InSiTe3, sheet, -3% biaxial strain in its plane by HSE06 => valence band maximum below the vacuum level 5.4 eV
BiOI, ultrathin sheet by PBEsol => valence band maximum below the vacuum level 6.3 eV
ordered GeS1.5Se0.5, ultrathin sheet by r2SCAN-L => valence band maximum below the vacuum level 6.0 eV
ordered SnSe0.5Te0.5, ultrathin sheet by HSE12 => valence band maximum below the vacuum level 4.2 eV
As2Se3, ultrathin sheet, -1.2% in-plane biaxial strain by rev-vdW-DF2 => valence band maximum below the vacuum level 5.1 eV
FeCl3, ultrathin sheet by PBEsol (remark: not the ground state) => valence band maximum below the vacuum level 7.0 eV
NbSe2Cl2, ultrathin sheet, +2% in-plane uniaxial strain perpendicular to the shortest lattice vector by HLE17 => valence band maximum below the vacuum level 6.9 eV
ordered In0.75Ga0.25Te, ultrathin sheet, +1.5% uniaxial strain along the shortest lattice vector by HSE06@PBE => valence band maximum below the vacuum level 5.7 eV
Sn2PtS6, ultrathin sheet by MS0 => valence band maximum below the vacuum level 6.6 eV
GaB3N2P2, ultrathin sheet, +2% in-plane uniaxial strain perpendicular to the shortest lattice vector, other dimensions fixed by WC (remark: doubtful) => valence band maximum below the vacuum level 5.2 eV
CdGe5O6, ultrathin sheet by r2SCAN (remark: doubtful) => valence band maximum below the vacuum level 5.0 eV
ordered Hf0.75Ti0.25S2, ultrathin sheet by LDA => valence band maximum below the vacuum level 6.3 eV
ordered SnSe0.75Te0.25, ultrathin sheet, +2.25% in-plane biaxial strain by HSE12s => valence band maximum below the vacuum level 4.9 eV
NpSO5, ultrathin sheet by HSE06 => valence band maximum below the vacuum level 8.4 eV
ZrSSe, ultrathin sheet by LDA (remark: doubtful) => valence band maximum below the vacuum level 6.6 eV
InSbSiTe4, ultrathin sheet by vdW-DF (remark: doubtful) => valence band maximum below the vacuum level 4.4 eV